Simulation summary

Within DD-PBE0 on HSE06 geometries, Ca incorporated on the Al sublattice paired with H at an interstitial site in w-AlN (charge -1, spin 1/2, about Cs symmetry, nucleus: Al with 4 N at 1.82 to 1.91 Å, 3.91 Å from the atom with the most spin, mean of 2 alike) (remark: this charge is never the stable one; the isotropic part lacks core polarization) is found to have an isotropic hyperfine parameter a for ²⁷Al of 38.2 MHz and a ²⁷Al anisotropic hyperfine constant b (A∥ = a + 2b) of 3.93 MHz. An O atom (bonded to 2 In and 2 Zn at 1.92 to 2.54 Å) in a-InGaZnO (In:Ga:Zn = 2:1:3) (quenched structure 4, no defects) was studied in LAK on r2SCAN geometries (remark: such values missed their lab check; a learned potential made the glass), where its oxygen-17 quadrupolar coupling C_Q equals 2.00 MHz. Within LC-ωPBE-D3(BJ)/SMD//B3LYP-D4, the aqueous reaction H3PO4 + Al(NH2)2(NH3)(NHAl(NH2)2(NH3)) → P(O)(OH)2(OAl(NH2)2(NH3)) + Al(NH2)3(NH3) (1 M undissociated species in pure water, implicit solvent only) (remark: checked against only a few measurements) is found to have a ΔG_rxn at 25 °C of -161.6 kJ/mol. Vacancy-mediated W diffusion in RuSi in Pm-3m (Si-site substitutional–vacancy pair, vacancy also on the Si site) was studied in RPBE on r2SCAN geometries (remark: not checked against measurements; an upper bound; activation energies built on it missed their lab check), where its activation energy for migration in three dimensions equals 3.47 eV and its highest saddle-point energy for solute jumps, relative to the most stable solute–vacancy pair equals 2.57 eV. Within PBE0-D3(BJ)//ωB97X-D3(BJ), the gas-phase reaction Ta(N(CH3)2)5 + Si2H6 → TaH(N(CH3)2)4 + CH3N(CH3)SiH2SiH3 (remark: not checked against measurements) is found to have an enthalpy of reaction at 298 K of 22.5 kJ/mol. Within r2SCAN+rVV10, the etch step (*O)SiF3 + HF(g) → *OH + SiF4(g) (HF breaking the last Si-O back bond, with a neighbouring group of the surface as the proton's relay; once the site has reacted with 2 HF) on amorphous SiO2 surface bearing 1.4 free OH groups per square nanometer (initial coordination shell of the reacting Si: 3 F at 1.56, 1.57 and 1.58 Å plus 1 O at 1.59 Å, scissile bond 1.59 Å, supercell area 1.45 nm²) (remark: this method missed its lab check on barriers; a higher saddle may lie on the way; one patch of a glass that a learned potential made; one site of one small amorphous model; the saddle covers only a later part of the step; the surface is metastable, as it has a lower form) is found to have an activation barrier relative to the adsorbed reactants of 1.76 eV and a relative TS energy (separated reactants = 0) of 1.28 eV. An O atom (bonded to 4 In; 2.35 Å from the defect) at an O vacancy (charge 0; the missing O was bonded to 4 In; nearest metals In at 2.0 Å, In at 2.0 Å, In at 2.5 Å, In at 2.6 Å and In at 3.3 Å) in a-InZnO (In:Zn = 2:1) was studied in LAK on r2SCAN geometries (remark: such values missed their lab check; a learned potential made the glass; it may ionize in a larger cell; includes a lasting rearrangement of the glass), where its oxygen-17 quadrupolar coupling C_Q equals 2.17 MHz. Si incorporated on the La sublattice paired with Sr incorporated on the La sublattice in A-type La2O3 (charge 0, C1 but nearly Cs symmetry, local vibrational mode: the highest of 4, mainly a stretch of O-Si) was studied in RPBE at r2SCAN's lattice (remark: its lab check passed, but had no case like this), where its harmonic vibrational frequency equals 837 cm^-1. The reaction Si-H* + Al(iBu)3 → Si-Al(iBu)2* + isobutane (ligand exchange on a hydrogen-ended surface) on hydrogen-passivated Si(100)-2×1 surface with one H bonded to each dimer Si atom (computational cell spanning 1.18 nm^2) was studied in r2SCAN+rVV10 (remark: its k-points omit Γ, so the gap may be too wide), where its energy of the slab's highest occupied state with respect to vacuum prior to reaction equals -5.25 eV, its vacuum-aligned lowest empty level of the slab before the surface reaction equals -3.56 eV, its post-reaction HOMO level of the slab relative to E_vac (any gaseous by-product removed) equals -4.93 eV and its vacuum-referenced LUMO level of the slab after the step and desorption of any gaseous product equals -3.23 eV. Within HSE06-D3(BJ) on r2SCAN+rVV10 geometries, a ZrSSe/ZrSe2 van der Waals bilayer in AbC BcA stacking, upper ZrSSe layer with S facing ZrSe2, Se facing vacuum and Zr in between (stacking listed bottom to top, anions in uppercase, layers strained to a common in-plane lattice constant) (remark: not checked against measurements; sensitive to the layer spacing, which this method didn't relax) is found to have a stacking energy relative to AbC AbC of 37.41 meV per unit cell. An In atom (bonded to 4 O; to 5 O without the defect; 2.50 Å from the defect) at an O vacancy (charge 0; the missing O was bonded to 4 In; nearest metals In at 1.4 Å, In at 2.1 Å, In at 2.2 Å, In at 2.5 Å and In at 3.8 Å) in a-InGaZnO (In:Ga:Zn = 10:1:1) was studied in r2SCAN (remark: such values missed their lab check, which had only other elements; a learned potential made the glass; it may ionize in a larger cell), where its ¹¹⁵In quadrupolar coupling constant C_Q equals 123 MHz and its asymmetry parameter η of the electric field gradient tensor equals 0.34. an isolated Pt adatom on W(110) under 1.5% biaxial compressive strain was studied in r2SCAN+rVV10 (remark: not checked against measurements), where its hopping barrier along the easiest diffusion direction equals 0.677 eV. Within LAK on r2SCAN geometries, a hydroxyl's H at interstitial H (charge -1; with two electrons trapped on metals) in a-InGaZnO (In:Ga:Zn = 1:1:2) (remark: such values missed their lab check, which had only other elements; a learned potential made the glass; most sites may ionize in a larger cell; some sites aren't minima in HSE06; most sites include a lasting rearrangement of the glass; most sites are probably less stable than at charge +1) is found to have an unsigned quadrupolar coupling C_Q of the ²H nucleus, average of 33 sites of 0.233 MHz, a ²H quadrupole coupling e²qQ/h (C_Q), smallest magnitude among 33 sites of 0.113 MHz, a magnitude of the ²H NQCC C_Q, highest of 33 sites of 0.304 MHz, a 1σ variation over 33 sites in the unsigned ²H NMR quadrupolar coupling C_Q of 0.052 MHz, an arithmetic mean of the ²H C_Q magnitudes at the 3 sites where the O carrying the H is bound to 1 Ga and 1 Zn of 0.196 MHz and an arithmetic mean of the ²H C_Q magnitudes at the 3 sites where the O carrying the H is bound to 2 In and 1 Ga of 0.195 MHz. Y incorporated on the Hf sublattice paired with H at an interstitial site in o-HfO2 in Pca21 (charge +1, spin 1/2, about C1 symmetry, nucleus: Hf with 7 O at 2.03 to 2.31 Å, 4.53 Å from the atom with the most spin) was studied in DD-PBE0 on HSE06 geometries (remark: the electron may be partly the host's own), where its spin density integrated over the atom's Voronoi cell equals 0.002 electrons. Within r2SCAN molecular dynamics, one impact of a neutral 25 eV H atom on bare Mo(110) (incident along the normal, on a line that passes 0.87 Å from Mo at the top and 0.84 Å from Mo 2.1 Å below the top, slab at 0 K) (remark: one trajectory, not a mean; leaves out the loss to the electrons, which may be larger) is found to have a minimum over time of the distance from the projectile to the nearest Mo atom of 0.81 Å and a maximum recoil energy of any Mo target atom of 0.93 eV. An O atom (bonded to 4 In; 3.38 Å from the defect) at an O vacancy with one H 2.5 Å away (charge -1; as H on metal; the missing O was bonded to 3 In; the metals nearest to the vacant site are In at 1.7 Å, In at 2.0 Å, In at 2.5 Å, In at 3.3 Å and In at 4.0 Å) in amorphous In2O3 was studied in r2SCAN (remark: not checked against measurements; a learned potential made the glass; it may ionize in a larger cell; metals trap two of the electrons, and in HSE06 such forms are almost never as stable as charge +1; without the cell's charged background, about 0.2 eV higher per unit of positive charge; with the core hole its sign may differ), where its initial-state oxygen 1s core-electron binding energy minus its mean value in the film without defects equals 0.13 eV and its initial-state O 1s core-level shift (CLS) from the same atom's binding energy in the pristine structure equals -0.11 eV. Within finite-field PBEsol, those unreacted Ge-H bonds that were held in place (4 per cell) around the step Ge-H* + MoO2Cl2 → Ge-MoO2Cl* + HCl on Ge(111) with 100% of its topmost atoms present as Ge–H (one H each) (slab model with a cell area of 1.2 nm²) (remark: not checked against measurements; each bond is taken as a local mode) is found to have a total infrared stretching intensity before the reaction step, polarised perpendicular to the surface of 95 km/mol. Within HSE06, C on Al's site next to Zn on Al's site in alpha-Al2O3 in R-3c (in its lowest form at each charge) (remark: the supercell may bias an open shell's anisotropy; not checked against measurements) is found to have a variation in defect formation energy with Fermi level at the top of the valence band, charge state +1, isotropic volume change of -1.5% of 179 meV, a variation in defect formation energy with Fermi level at the top of the valence band, charge state +1, isotropic volume change of +1.5% of -188 meV, an E_form(ε_biax = -2%) − E_form(ε_biax = 0), (001) plane, q = +1, E_F = E_V of 155 meV, an E_form(ε_biax = +2%) − E_form(ε_biax = 0), (001) plane, q = +1, E_F = E_V of -66 meV, a ΔE_form (-1% strain, uniaxial stress ∥ [100], q = +1, E_F at VBM, most stable orientation) of 21 meV and a ΔE_form (+1% strain, uniaxial stress ∥ [100], q = +1, E_F at VBM, most stable orientation) of -21 meV. an antiparallel bilayer of Bi2SeTe2 sliding from AbCaB CbAcB to AbCaB AcBaC stacking (sites labeled bottom to top, uppercase for anions and lowercase for cations) was studied in optB86b-vdW (remark: not checked against measurements; sensitive to the choice of valence shells), where its interlayer binding energy equals 22.43 meV/Å^2, its sliding energy barrier equals 30.94 meV per unit cell, its energy barrier per unit area for interlayer sliding equals 1.946 meV/Å^2 and its maximum interlayer shear stress equals 400 MPa. Within HSE06-D3(BJ)//r2SCAN+rVV10, the reaction Hf* + 4 F* + DME(g) → Hf vacancy + HfF4(DME)(g) (DME = 1,2-dimethoxyethane) at a top Hf atom (originally bonded to 6 F; already out on the surface, 6.3 Å from its lattice site) on surface-fluorinated monoclinic HfO2(-111) (F coverage: 18.3 atoms/nm²) (restructured surface, 1.31 nm² supercell) (remark: not checked against measurements; the surface has many rebuilt forms, and lower ones may exist; the surface is metastable, as it has a lower form) is found to have a ΔE_overall per atom removed of 1.21 eV. Within PBEsol on HSE06 geometries, Al incorporated on the Si sublattice paired with F incorporated on the O sublattice in hafnon (HfO4Si) (charge +1, spin 1/2, about C1 symmetry, nucleus: O with 1 Si at 1.63 Å and 2 Hf at 2.11 to 2.32 Å, 2.79 Å from the atom with the most spin) is found to have a Fermi contact hyperfine coupling a_iso of ¹⁷O of -2.54 MHz, an electron–nuclear dipolar coupling constant T for ¹⁷O (A∥ = A_iso + 2T) of -7.24 MHz, a C_Q(¹⁷O) of 2.30 MHz and a spin density integrated over the atom's Voronoi cell of 0.045 electrons. a shorted capacitor of polar (Pca21) ZrO2 (001) between Mo-ended MoN(0001) electrodes (8 cation planes thick, NiAs-type MoN strained to fit the film, abrupt single-domain model, polarization counted from cubic fluorite) was studied in RPBE on r2SCAN+rVV10 geometries (remark: the same calculation in r2SCAN+rVV10 missed its lab check; the electrode is strained by up to 7.6%; includes any change in the interface's bonding), where its change in the interfacial barrier E_C − E_F on ferroelectric switching (P away from minus toward the electrode) equals -0.89 eV. Sb incorporated on the C sublattice in CTa in Fm-3m was studied in optB86b-vdW on r2SCAN geometries (remark: not checked against measurements; may not be converged with the cell's size), where its dissolution energy of Sb with bulk Sb and diamond as reference states equals 8.22 eV. Within LAK on r2SCAN geometries, a Ga atom (bonded to 4 O at 1.79 to 1.89 Å) (the higher in coupling of 2 such) in amorphous Ga-Zn oxide (Ga:Zn = 2:1) (defect-free, quenched sample 3) (remark: such values missed their lab check; a learned potential made the glass) is found to have a ⁷¹Ga C_Q of -12.9 MHz. polar orthorhombic (Pca21) Hf0.75Zr0.25O2 with Ca on 3.12% of the cation sites and compensating vacancies on 1.56% of the O sites (stress-free, one quasi-random Hf23Zr8CaO63 cell) was studied in HSE06 (remark: not checked against measurements), where its mean optical dielectric constant equals 4.43. Within r2SCAN, an O atom (bonded to 1 In, 1 Ga and 1 Zn; 3.37 Å from the defect) at an O vacancy (charge 0; the missing O was bonded to 1 Ga and 3 Zn; nearest metals Ga at 1.4 Å, Zn at 1.7 Å, Zn at 1.8 Å, Zn at 2.5 Å and Zn at 3.5 Å) in amorphous In-Ga-Zn oxide (In:Ga:Zn = 1:3:6) (remark: not checked against measurements; a learned potential made the glass; with the core hole its sign may differ) is found to have an initial-state oxygen 1s core-electron binding energy minus its mean value in the film without defects of -0.16 eV and an initial-state O 1s core-level shift (CLS) from the same atom's binding energy in the pristine structure of -0.11 eV. Within HSE06 on r2SCAN geometries, an O atom (bonded to 2 In and 2 Zn; 2.99 Å from the defect) at interstitial H (charge +1; as a hydroxyl; nearest metals Zn at 2.3 Å, Zn at 2.4 Å, Zn at 2.5 Å, Zn at 2.6 Å and Zn at 3.1 Å) in amorphous In-Zn oxide (In:Zn = 1:5) (remark: such values missed their lab check; a learned potential made the glass; the sign means little, as η is near 1) is found to have an oxygen-17 quadrupolar coupling C_Q of -2.48 MHz. Within a mean-field microkinetic model on RPBE//rev-vdW-DF2 (worse than guessing on published processes), thermal ALD of TiSi2 on Si-terminated C49-TiSi2(021) (axes a < c < b) from TiCpCl3, then SiCl4, then H2 (doses: 10 Pa for 2 s then 100 Pa for 10 s then 100 Pa for 10 s, with 5 s purges) (remark: this model missed its lab check; the model has no sink for the precursor's carbon, so any that stays limits growth; no growth of TiSi2; that may be false, as this functional puts deposition too far uphill) is found to have a net growth per cycle of silicon at a deposition temperature of 400 °C of 0.00 atoms/nm² and a net growth per cycle of titanium at a deposition temperature of 400 °C of 0.00 atoms/nm². Within r2SCAN ΔSCF on r2SCAN+rVV10 geometries, a C atom (in C3H9Si; bonded to 3 H and Si; one of 3 alike) of reacted SiMe3Cl (split into C3H9FSi (with F from the slab, with no bond to the surface) and Cl (on Zn)) on fluorinated wurtzite ZnO(0001), with 5.6 bridging F per nm² (surface concentration Γ = 0.92 nm⁻²) (remark: its lab check passed, but had no case like this; the slab has an unscreened polarization field; the slab's own field lowers the top's lines by roughly 0.2 eV against the substrate's; other products may be lower) is found to have a C 1s core-level binding energy (CLBE, from the surface's pre-adsorption vacuum level, aligned to one measured peak) of 289.89 eV. P incorporated on the Si sublattice paired with vanadium incorporated on the Si sublattice in 4H-CSi (4H polytype, charge +1, spin 1/2, on the quasi-cubic site of Si and the quasi-cubic site of Si, about C1 symmetry, nucleus: Si with 4 C at 1.88 to 1.89 Å, 3.06 Å from the atom with the most spin) was studied in HSE06 (remark: the isotropic part lacks core polarization), where its Si-29 contact hyperfine constant equals -30.6 MHz and its anisotropic HF interaction constant b for ²⁹Si (defined by A∥ = a + 2b) equals -1.93 MHz. Within harmonic transition-state theory on r2SCAN+rVV10//rev-vdW-DF2, the reaction Ru(C6H6)(chd)* → Ru(C6H6)* + chd* on Ru(10-15) precovered with 5.9 NH per nm² (1.69 nm² cell, chd: 1,3-cyclohexadiene) (remark: the same calculation in rev-vdW-DF2 missed its lab check on clean surfaces' barriers; the layer rearranges into a higher form than its reference, and a lower one may exist; the barrier may be far too high, as the path may not begin at the reactant's lowest pose; the search may have missed a lower arrangement of the layer; DFT didn't follow the whole path; may be too fast, as any rise to the separated fragments isn't counted) is found to have a log10 of the forward rate coefficient in s⁻¹ at 200 °C of 3.5, a log10 of the forward rate coefficient in s⁻¹ at 300 °C of 5.1 and a log10 of the forward rate coefficient in s⁻¹ at 400 °C of 6.2. one Y atom on free-standing monolayer 1H-MoTe2 with O in place of one Te of the upper face was studied in RPBE on r2SCAN+rVV10 geometries (remark: not checked against measurements; assumes that the spin changes freely; at its deepest site the atom has taken the place of one Mo, which it pushed off), where its permeation barrier across the sheet, referenced to the lowest-energy site equals 2.37 eV.